Q: What does revTPSS give for PdNi6Al (space group P4/mmm)?
A: The calculated energy band gap is 0.00 eV.

Q: What does LDA (VWN) give for 1T-TiSSe (space group P3m1)?
A: The calculated energy band gap is 0.00 eV.

Task: estimate the DFT (PBE) result for CdMnTi₂O₆ (space group R3) (shear strain of +1.2% between the [112̄0] and [0001] directions).
Answer: calculated energy band gap 1.48 eV

Q: What does PBE0 give for 2H-SnS₂ (space group P3̄m1)?
A: The calculated energy band gap is 2.82 eV.
Experimentally, it has a band gap of 2.2 eV (n-type).

Task: estimate the GW (G₀W₀@PBE) result for ScYAlN₃ (space group P3m1) (in the ScInAlN₃ lattice).
Answer: calculated energy band gap 0.85 eV

Q: What does PBE0@PBE give for anatase-type SnO₂ (under uniaxial strain of +3% in the [001] direction, other dimensions fixed)?
A: The calculated energy band gap is 3.90 eV.
In experiments on SnO2 (P42/mnm), the band gap is 3.7 eV (n-type).

Q: What does HSE06@PBE give for InAl3AsP3 (space group Cm)?
A: The calculated energy band gap is 2.18 eV.

Task: estimate the DFT (LDA) result for MgS (space group P63mc).
Answer: calculated energy band gap 3.36 eV

Task: estimate the HSE06@PBE result for Tl₂MgZnH₆ (space group Fm3̄m).
Answer: calculated energy band gap 1.29 eV

Task: estimate the GW (G₀W₀@PBE) result for H (space group Cmce).
Answer: calculated energy band gap 14.97 eV
As measured, H2 (solid, P63/mmc) has a band gap of 15.0 eV (solid molecular hydrogen).

Q: What does DFT (LDA) give for YSc₂Ga₂N₅ (space group Imm2)?
A: The calculated energy band gap is 0.72 eV.

Q: What does HSE06@PBE give for beta-Ge₃N₄ (space group P6₃/m) (ε_biax = +1% in the (0001) plane)?
A: The calculated energy band gap is 2.89 eV.